Calculated properties

With HSE06 hybrid DFT, we obtain for F on O's site in amorphous InGaZnO4 (cooled at 3 K/ps) (at an O site originally bonded to Ga at 1.85 Å, Zn at 1.96 Å, In at 2.16 Å, In at 2.38 Å) (remark: a learned potential made the glass; not checked against measurements; one site in one model) a reaction energy of filling the O vacancy (negative if favourable) (from ½F2, charge 0 when empty and +1 when filled, Fermi level at the conduction band minimum) of -3.66 eV and a reaction energy of filling the O vacancy (negative if favourable) (from ½F2, charge +2 when empty and +1 when filled, Fermi level at the conduction band minimum) of -5.30 eV. Calculations on the reaction Ni(cyclo[C(CHCH3)CHCHCHCH])(EtCp)* → Ni(EtCp)* + cyclo[C(CHCH3)CHCHCHCH]* on Ni/Si-terminated NiSi(111) with RPBE//rev-vdW-DF2 (remark: this method puts whole depositions too far uphill) yield a reaction energy (each species adsorbed separately) of -1.63 eV. Calculations on the reaction O-H* + MoCl5 → O-MoCl4* + HCl at a full inhibitor layer of ethanol (bound by EtOH + OH* → C2H5O* + H2O; 5.4 per nm²), less one molecule per cell, on a-Al2O3 with a surface OH coverage of 7.2 per nm² (surface cell area 1.11 nm²) with HSE06-D3(BJ)//r2SCAN+rVV10 (remark: not checked against measurements; from a constrained structure, not a true saddle; one patch of a glass that a learned potential made; the slab has a lower form) yield a transition-state energy (relative to the separated reactants) of 0.87 eV, an activation barrier (from the adsorbed state) of 1.83 eV and a shift of the transition-state energy by the inhibitor (inhibited less uninhibited surface, each at its best site) of 2.31 eV. Calculations on the reaction 3 MoH2Cp2(g) + 4/3 SiH3Cl(g) → Mo3Si(s) + 1/3 SiCl4(g) + 6 CpH(g) + 2 H2(g) with RPBE//rev-vdW-DF2 (remark: this method missed its lab check, putting depositions too far uphill) yield an electronic reaction energy of -1.61 eV, a reaction free energy with each gas at 1 bar (200 °C) of -4.42 eV, a reaction free energy with each gas at 1 bar (300 °C) of -5.04 eV and a reaction free energy with each gas at 1 bar (400 °C) of -5.64 eV. Calculations on gaseous (CF3CO)2O⁺ (doublet, cation of: trifluoroacetic anhydride) with ωB97X-D3(BJ) yield a zero-point energy of 1.429 eV. Calculations on the reaction cyclo[C(C)CCHCHCH]* → CCHCHCHCC* on Al/Ni-terminated NiAl(110) with harmonic transition-state theory on r2SCAN+rVV10//rev-vdW-DF2 (remark: the same calculation in rev-vdW-DF2 missed its lab check on barriers) yield a log10 of the forward rate constant in s⁻¹ (200 °C) of 7.5, a log10 of the forward rate constant in s⁻¹ (300 °C) of 8.6, a log10 of the forward rate constant in s⁻¹ (400 °C) of 9.4 and a log10 of the backward rate constant in s⁻¹ (300 °C) of 8.0. With rev-vdW-DF2, we obtain for Al in place of one Si atom 2.3 Å below the Mo/Si-terminated tetragonal MoSi2(110) surface a height of Al above the clean surface's top atoms of -2.25 Å, a displacement of Al from the lattice site of 0.03 Å, a distance from Al to the nearest Si of 2.57 Å, a distance from Al to the nearest Mo of 2.62 Å, a Bader charge of Al of 1.73 e and a largest displacement of a host atom of 0.09 Å. With r2SCAN+rVV10, we obtain for the etch step (*O)3SiF + HCl(g) + NH3(g) → (*O)2SiClF + *OH + NH3(g) (HCl breaking the Si-O back bond, with NH3 as the proton's relay) on a-SiO2 surface with OH coverage of 4.1 nm⁻² (central Si with r(Si–F) = 1.58 Å and r(Si–O) = 1.60, 1.61, 1.63 Å before reaction, scissile bond 1.63 Å, A_cell = 1.45 nm²) (remark: one patch of a glass that a learned potential made; one site of one small amorphous model; the reference surface relaxed to a lower form; the saddle covers only a later part of the step; the surface is metastable, as it has a lower form; charges from the smooth valence density) a Bader charge of the reacting O atom at the transition state of -1.51 e, a Bader charge of the reacting Si atom at the transition state of 3.17 e, a Bader charge of the reacting Cl atom at the transition state of -0.71 e and a Bader charge of the reacting N atom at the transition state of -1.28 e. With harmonic transition-state theory on optB88-vdW//rev-vdW-DF2, we obtain for loss of one F atom from adsorbed SiHF3 to the surface, forming SiHF2* and F*, on Si-terminated TaSi2(10-12) (remark: the same calculation in rev-vdW-DF2 missed its lab check on barriers; a lower path, on which other bonds change too, may exist) a log10 of the forward rate constant in s⁻¹ (200 °C) of 2.7, a log10 of the forward rate constant in s⁻¹ (300 °C) of 4.2, a log10 of the forward rate constant in s⁻¹ (400 °C) of 5.3, a log10 of the backward rate constant in s⁻¹ (300 °C, per site at unit coverages) of 4.8 and a log10 of the reaction probability per collision from the gas (300 °C) of -8.5. Calculations on layered hexagonal (held flat) AlN with Lu on 16.7% of the cation sites (clamped to the wurtzite phase's (0001) plane at +3% biaxial strain, one quasi-random Al40Lu8N48 cell) with r2SCAN+rVV10 (remark: not checked against measurements) yield an energy relative to the wurtzite film of 192.1 meV per formula unit. Calculations on the C–Cl complex (C_O–Cl_O) in monoclinic gallium oxide (charge state -1, at two O sites coordinated by 4 Ga at 1.87–2.07 Å and 3 Ga at 1.84–1.94 Å, respectively) with r2SCAN meta-GGA (remark: such values missed their lab check, which had only other elements) yield an initial-state Ga 2p binding-energy shift from the perfect crystal (mean over 2 atoms 1.7 Å from the defect's centre) of -0.67 eV, an initial-state Ga 2p binding-energy shift from the perfect crystal (one atom 2.6 Å from the defect's centre) of -0.85 eV, an initial-state Ga 2p binding-energy shift from the perfect crystal (one atom 3.3 Å from the defect's centre) of -1.03 eV and an initial-state Ga 2p binding-energy shift from the perfect crystal (one atom 3.4 Å from the defect's centre) of 0.46 eV. Calculations on Ta substituting for Si (Ta_Si) in β-silicon nitride (ground-state structure at each charge state q) with HSE06 hybrid DFT (remark: the supercell may bias an open shell's anisotropy; not checked against measurements) yield a lowest principal value of the elastic dipole (positive if it expands the crystal) (charge 0) of 9.0 eV, a middle principal value of the elastic dipole (positive if it expands the crystal) (charge 0) of 18.7 eV and a highest principal value of the elastic dipole (positive if it expands the crystal) (charge 0) of 23.1 eV.